Calculated properties

reaction of adsorbed MoBr4 with adsorbed Si to form adsorbed MoBr3 and adsorbed SiBr on the Si-terminated (110) facet of Mo5Si3 by r2SCAN+rVV10//rev-vdW-DF2 (remark: this method puts whole depositions too far uphill) => reaction energy (each species adsorbed separately) -2.05 eV
decomposition of adsorbed CH3CH to adsorbed CH2CH and adsorbed H on silicon-terminated HfSi(210) (indexed with b < c < a) by r2SCAN+rVV10//rev-vdW-DF2 (remark: not checked against measurements) => reaction energy (each species adsorbed separately) 0.44 eV
N2O* dissociation to NO* + N* on O/Ir(111) with 9.7 O atoms/nm², periodic surface cell of 1.03 square nanometres by optB88-vdW//rev-vdW-DF2 (remark: not checked against measurements; the layer rearranges into a higher form than its reference, and a lower one may exist; the search may have missed a lower arrangement of the layer) => reaction energy (each species adsorbed separately) 0.80 eV
Ta(110) with a terrace Cl coverage of 3.3 nm⁻², etch step *TaOCl + *Cl → TaOCl2(g) (the Ta is an adatom, and takes Cl from the terrace), in-plane supercell area: 1.23 nm2 by RPBE//r2SCAN+rVV10 (remark: not checked against measurements; the open-shell product is less sure) => reaction energy (to the separated products) 3.43 eV, desorption energy of the gaseous product 2.44 eV, desorption energy of the gaseous product (from its lowest adsorbed form found) 2.84 eV
CFCCHC(CF2)O* → CF2CCHCCF* + O* on Al/Cu-terminated θ-CuAl2(101) by r2SCAN+rVV10//rev-vdW-DF2 (remark: not checked against measurements; the surface itself rearranges) => reaction energy (each species adsorbed separately) -1.20 eV
Si0.5Ge0.5(100)-(2×1), with one H on each dimer atom, etch step (*Si)2SiH2 → the surface without it + SiH2(g) (SiH2 leaving; once the site has reacted with 1 H2), at the Si that starts bonded to H at 1.49, H at 1.49, Si at 2.35 and Si at 2.35 Å, whose 2.35 Å bond breaks, 1.22 nm² cell by HSE06-D3(BJ)//r2SCAN+rVV10 (remark: r2SCAN+rVV10 missed its lab check on desorption; one random arrangement of the alloy) => reaction energy (to the separated products) 5.02 eV
amorphous Si3N4 with 4.3 NH2 and 4.3 NH per nm², etch step (*N)2(*NH)SiF + HCl(g) → (*N)2SiClF···*NH2 (HCl adding across the Si-N back bond (to *NH)), at the Si that starts bonded to F at 1.61, N at 1.70, N at 1.78 and N at 1.82 Å, 1.16 nm² cell by HSE06-D3(BJ)//r2SCAN+rVV10 (remark: not checked against measurements; its edge-sharing tetrahedra may be unusually reactive; one patch of a glass that a learned potential made; one site of one small amorphous model; other bonds change too; the surface is metastable, as it has a lower form) => reaction energy (from the separated reactants to the product) -2.28 eV
ligand dissociation Al(CH3CH(CH2)CH3)2F(ad) → Al(CH3CH(CH2)CH3)F(ad) + CH3CH(CH2)CH3(ad) on NiAl(100) (Al-terminated) by rev-vdW-DF2 (remark: this method puts whole depositions too far uphill) => reaction energy (each species adsorbed separately) -0.42 eV
surface reaction Al(CH3)2(ads) + RuCl4(ads) → Al(CH3)2Cl(ads) + RuCl3(ads) on Al/Ru-terminated RuAl(110) by optB88-vdW//rev-vdW-DF2 (remark: this method puts whole depositions too far uphill) => reaction energy (each species adsorbed separately) 0.40 eV
Si2H6* dissociation to SiH3SiH2* + H* on Cl/Mo(321) with 7.2 Cl atoms/nm², periodic surface cell of 1.11 square nanometres by r2SCAN+rVV10//rev-vdW-DF2 (remark: not checked against measurements; the layer rearranges into a higher form than its reference, and a lower one may exist; an adsorbed state may be short-lived; it may split as it lands; an adsorbate has partly split) => reaction energy (each species adsorbed separately) -1.63 eV
the reaction Zr(N(CH3)2)2(Cp)* → Zr(N(CH3)2)(Cp)* + N(CH3)2* on Al-terminated D023-ZrAl3(110) by optB88-vdW//rev-vdW-DF2 (remark: this method puts whole depositions too far uphill) => reaction energy (each species adsorbed separately) -0.74 eV
Si42C10O64 model of amorphous silicon oxycarbide containing 9 at.% carbon and no hydrogen, reaction Si-C + HCl → Si-Cl + H-C of one molecule with one Si-C bond, typical-bond average, N = 3 by r2SCAN on r2SCAN+rVV10 geometries (remark: the same calculation in r2SCAN+rVV10 missed its lab check on reaction energies; the glass is a bond-switching model) => reaction energy (from the free gas and the empty glass, negative if favourable) 1.88 eV
α-AlF3(01-12) with one added AlF3 unit, ligand transfer F* + B(CH3)3 → CH3* + BF(CH3)2, which hands CH3 to the added Al atom (originally bonded to 5 F), 1.92 nm² cell by RPBE//r2SCAN+rVV10 (remark: not checked against measurements; the product has a lower form) => reaction energy (from the separated reactants to the separated products) 0.14 eV, desorption energy of the gaseous product -0.25 eV
CoCl2(ads) → CoCl(ads) + Cl(ads) on Si-terminated CoSi2(111) at an Cl precoverage of 9.0 nm⁻², periodic surface cell of 1.12 square nanometres by optB88-vdW//rev-vdW-DF2 (remark: this method puts whole depositions too far uphill; the surface itself rearranges; the layer rearranges into a higher form than its reference, and a lower one may exist; an adsorbed state may be short-lived; may include a further rebuilding of the surface) => reaction energy (each species adsorbed separately) -0.02 eV
clean Si(001)-2×1, strained by −3.0% in its plane, reaction 2 As (top layer) → As2(g) + a dimer vacancy (desorption of a group V dimer) at the two atoms of one dimer (bare As and bare As), 2.22 nm² cell by HSE06-D3(BJ)//r2SCAN+rVV10 (remark: not checked against measurements) => reaction energy (to the separated products) 5.31 eV
H-covered GaN(0001) surface, reaction GeH4(g) + H* → GeH3* + H2(g) (exchange with a surface group; the molecule's H atom bonds to the surface group's H atom, and the rest of the molecule stays on the surface) at a surface Ga atom, H on 3 of every 4 surface atoms, 1.05 nm² slab cell by HSE06-D3(BJ)//r2SCAN+rVV10 (remark: not checked against measurements) => reaction energy (from the separated reactants to the adsorbed products, before desorption) -0.53 eV, desorption energy of the gaseous product -0.01 eV